H-covered Si(110), reaction CH3(g) + H* → CH4(g) (abstraction by a radical) at a surface Si atom, 1.25 nm² cell by HSE06-D3(BJ)//r2SCAN+rVV10 with a CCSD(T) cluster correction (remark: r2SCAN+rVV10 missed its lab check on barriers) -> E<sub>act</sub> (adsorbed reactants → TS) 0.17 eV, energy of the activated complex with the isolated reactants taken as zero 0.07 eV, E<sub>a</sub>,rev (from adsorbed products) 1.39 eV, effective activation barrier E<sub>eff</sub> (maximum height of any state above any preceding state, desorption included) 0.17 eV
hydroxylated (101) face of α-cristobalite (SiO<sub>2</sub>) bearing 4.9 Q³ silanols per nm², etch step (*O)SiF3 + CF2(g) → SiF3-CF2-*O (CF2 inserting into the Si-O back bond; once the site has reacted with 2 HF), 1.63 nm² cell by HSE06-D3(BJ)//r2SCAN+rVV10 (remark: r2SCAN+rVV10 missed its lab check on barriers) -> E<sub>act</sub> (adsorbed reactants → TS) 0.86 eV, transition-state energy minus the sum of the isolated reactant energies 0.53 eV, backward barrier 1.36 eV